{"compound": "solute carbon at the asymmetric Σ75 (3 -4 0)/(2 -11 10) interface between two body-centred cubic molybdenum grains misoriented by 52.2°", "system": "most stable arrangement found, 2.69 solute atoms per nm²", "method": "r²SCAN", "d_min(C-Mo) [Å]": 2.10, "average Bader charge of the C solute atoms [e]": -1.50, "average volume of Voronoi cells centered on C solute atoms [Å³]": 10.8}